* K2NpS3 in C2/m: r²SCAN+rVV10 hole eff. mass (7° from a) 6.2 m₀, mh at 7° to the (001) plane normal 25 m₀
* Ho2SiI2 in R-3m: r²SCAN+rVV10 ab-plane hole mass 0.57 m₀, hole effective mass along [001] 8.8 m₀
* KMgAlSb2 in C2/m: r²SCAN+rVV10 hole mass along the b-axis 0.23 m₀, hole eff. mass (4° from a) 5.8 m₀, mh at 4° to the (001) plane normal 6.5 m₀
* Rb3Au3Cl8 in C2/c: r²SCAN+rVV10 hole eff. mass (13° from [101]) 0.13 m₀, hole mass along the b-axis 1.6 m₀, hole eff. mass (11° from [10−1]) 3.0 m₀
* C9H10HoNO9 in P-1: r²SCAN+rVV10 hole eff. mass (19° from [110]) 40 m₀, hole eff. mass (10° from [1−10]) 47 m₀
* PbZn4SiTeO10 in Pnma: DFT (r2SCAN) hole effective mass along [001] 2.9 m₀, a-axis hole effective mass 2.9 m₀, hole mass along the b-axis 28 m₀
* zircon ScVO4: DFT (r2SCAN) ab-plane hole mass 3.0 m₀, hole effective mass along [001] 6.0 m₀
* V2O5 in P21/c: r²SCAN+rVV10 mh at 3° to [001] 3.4 m₀, effective hole mass along a direction tilted 3° from the normal to the b–c plane 9.6 m₀, hole mass along the b-axis 16 m₀
* Tl3Re2OBr10 in I4/mmm: r²SCAN+rVV10 ab-plane hole mass 6.7 m₀, hole effective mass along [001] 1.2 m₀
* DyCoH6 in R-3m: DFT (r2SCAN) ab-plane hole mass 0.54 m₀, hole effective mass along [001] 0.45 m₀
* KNi2S3 in R-3m: DFT (r2SCAN) ab-plane hole mass 4.7 m₀, hole effective mass along [001] 8.7 m₀
* La7TcBr12 in R-3: r²SCAN+rVV10 hole effective mass along [001] 0.21 m₀
* K3USn2Te6 in C2/m: r²SCAN+rVV10 a-axis hole effective mass 0.65 m₀, hole mass along the b-axis 0.70 m₀
* Li3Ce2USe6 in C2/m: DFT (r2SCAN) hole mass along the b-axis 5.9 m₀, a-axis hole effective mass 6.3 m₀, mh* (⊥ ab plane) 40 m₀
* BeAlH5 in P21: DFT (r2SCAN) hole effective mass perpendicular to the bc plane 0.81 m₀, hole mass along the b-axis 1.4 m₀, hole effective mass along [001] 14 m₀
* C6H6N9Na3O3 in P-62c: r²SCAN+rVV10 hole effective mass along [001] 4.8 m₀
* Ca3CoScO6 in R-3c: r²SCAN+U ab-plane hole mass 3.1 m₀, hole effective mass along [001] 2.8 m₀
* Cs3Au2Br in Immm: DFT (r2SCAN) hole mass along the b-axis 0.82 m₀, a-axis hole effective mass 1.0 m₀, hole effective mass along [001] 16 m₀
* ZnCN2 in R-3m: DFT (r2SCAN) ab-plane hole mass 1.1 m₀, hole effective mass along [001] 0.61 m₀
* C5H5AgClN5O4 in P-1: r²SCAN+rVV10 a-axis hole effective mass 4.8 m₀, hole effective mass at 12° from the b axis 20 m₀
* C18H20N4O4 in P1: r²SCAN+rVV10 a-axis hole effective mass 5.7 m₀
* Cu2CdO3 in Pmmn: DFT (r2SCAN) a-axis hole effective mass 0.47 m₀, hole mass along the b-axis 8.6 m₀, hole effective mass along [001] 25 m₀
* Cu2HfSeS2 in C2/m: DFT (r2SCAN) hole mass along the b-axis 0.62 m₀, hole eff. mass (18° from [101]) 1.8 m₀, mh at 31° to [001] 42 m₀
* Rb2TiI4Cl2 in C2/m: r²SCAN+rVV10 hole mass along the b-axis 0.58 m₀, effective hole mass along a direction tilted 20° from the normal to the b–c plane 4.3 m₀, mh at 20° to [001] 5.9 m₀
* AcMgGeCl in R-3m: r²SCAN+rVV10 ab-plane hole mass 1.5 m₀, hole effective mass along [001] 4.9 m₀
* Ca3PuBr8 in R-3m: r²SCAN+rVV10 ab-plane hole mass 31 m₀
* FeTaO4 in Pnc2: r²SCAN+U hole effective mass along [001] 1.1 m₀, a-axis hole effective mass 2.7 m₀, hole mass along the b-axis 3.3 m₀
* Ac2MgSnO6 in P21/c: DFT (r2SCAN) hole eff. mass (26° from [101]) 1.6 m₀, hole mass along the b-axis 1.7 m₀, hole eff. mass (9° from [10−1]) 3.1 m₀
* CaCO3-IIIb: DFT (r2SCAN) hole eff. mass (9° from [1−1−1]) 1.4 m₀, hole eff. mass (6° from [01−1]) 3.7 m₀, hole eff. mass (14° from [111]) 35 m₀
* CaN2F2 in C2/m: r²SCAN+rVV10 effective hole mass along a direction tilted 18° from the normal to the b–c plane 12 m₀, hole mass along the b-axis 15 m₀, mh at 18° to [001] 18 m₀
* MgCrF5 in C2/c: r²SCAN+U effective hole mass along a direction tilted 2° from the normal to the b–c plane 5.2 m₀, hole mass along the b-axis 6.9 m₀, mh at 2° to [001] 13 m₀
* Fr2GeS3 in C2/m: r²SCAN+rVV10 hole mass along the b-axis 1.8 m₀, hole eff. mass (11° from a) 4.0 m₀, mh at 11° to the (001) plane normal 6.0 m₀